DFT results

barium vanadium nickel phosphide (BaVNiP2) [I-4m2], (100) slab, thickness t = 5.8 Å by DFT (PBEsol) (remark: doubtful: the cells may differ in a second way, such as a distortion that only some of them made, so their differences needn't come from the stated change) → surface energy 1.47 J/m2
Zn3Sn2SiO9 [C2] by HSE06 hybrid DFT → calculated band gap 2.71 eV
Sc2CrPt9 [P4/mmm] by r2SCAN+rVV10 → density of states within about 0.4 eV of the Fermi level 0.790 states/eV per atom, spin polarisation near the Fermi level 26.49 %, largest spin moment on one atom 3.297 μB
La-Rh-Co-Ga compound LaRh2CoGa4 [R-3m], neutral Ga on the La site (Ga_La), vs. pure elements, 32 atoms/cell by r2SCAN+SOC (remark: doubtful: it includes the strain energy of another functional's geometry) → formation energy 3.57 eV
PtAg5 [P-62m], (10-10) surface, 8.5 Å film by HSE06 hybrid DFT → density of states within about 0.2 eV of the Fermi level 0.235 states/eV per atom
Nb-V-Mo compound NbV2Mo [P4/mmm] by PET-OMAD-S (machine-learned potential) → volume 14.6 Å³/atom
(010) In3PSb2 surface [Cm], thickness t = 6.7 Å by r2SCAN meta-GGA → ionization energy 4.85 eV
Zr-Mn-Au compound Zr3Mn2Au [P4/mmm], (110) slab, thickness t = 6.7 Å by r2SCAN meta-GGA (remark: doubtful) → work function 3.96 eV
RuIr2Co2 [P-3m1], (10-10) surface, 6.9 Å film by DFT-LDA → work function 4.78 eV
Bi3Sb3Te8 [C2/m] by AM05 → calculated band gap 0.00 eV
uranium palladium antimonide (U3Pd3Sb4) [I-43d], substitutional Bi on the Sb site (Bi_Sb), 1/16 substitution by DFT-LDA → net spin moment of the cell 24 μB, largest spin moment on one atom 1.919 μB
epsilon-Fe by DFT-LDA → density of states within about 0.4 eV of the Fermi level 1.294 states/eV per atom
Zn2SSe [P1], neutral S vacancy (V_S) (site 3 of 3), vs. pure elements, 36 atoms/cell by DFT (PBEsol) → formation energy 3.70 eV
scandium zirconium oxide (Sc2ZrO) [P63/mmc], (10-10) slab, thickness t = 8.2 Å by r2SCAN+D3(BJ) → surface energy 1.98 J/m2
Ir-Ni-Ag compound IrNi6Ag [P4/mmm] by DFT (PBEsol) → lattice constant a 3.602 Å, lattice constant c 7.177 Å, density 11.63 g/cm³, mean distance to the nearest neighbour 2.512 Å, mean distance from Ni to its 12 nearest neighbours 2.544 Å
Au5Zn2Ga2 [C2/m], (110) surface, 7.8 Å film by HSE06 hybrid DFT → calculated band gap 0.00 eV
yttrium gold selenide (Y5AuSe4) [I4/m], (100) slab, thickness t = 18.1 Å by HSE06 hybrid DFT → calculated band gap 0.00 eV
(100) In2Ga2S5Se surface [C2], thickness t = 9.3 Å by DFT-LDA (remark: doubtful: the cells may differ in a second way, such as a distortion that only some of them made, so their differences needn't come from the stated change) → calculated band gap 1.46 eV
LaCuPdSb2 [Cmme], Bi substituting for Sb (4-fold site), 1 in 12 by r2SCAN meta-GGA → substitution energy 0.38 eV
Y3ScRu6Ni2 [R3m] by MACE-MPA-0 (machine-learned potential) → bulk modulus 149 GPa
Y-Rh-Au compound YRhAu2 [P4/mmm] by DFT-LDA → density of states within about 0.4 eV of the Fermi level 0.188 states/eV per atom
potassium iron oxide (KFeO2) [I-42d], substitutional Co on the Fe site (Co_Fe), 1/8 substitution by r2SCAN meta-GGA → substitution energy 1.32 eV
Au-Cu compound AuCu [Pm-3m], (110) slab, thickness t = 8.6 Å by r2SCAN+SOC → surface energy 1.18 J/m2
strontium molybdenum nickel phosphide (SrMoNiP2) [I-4m2], neutral interstitial C (C_i), supercell of 25 atoms by TM → density of states within about 0.4 eV of the Fermi level 0.476 states/eV per atom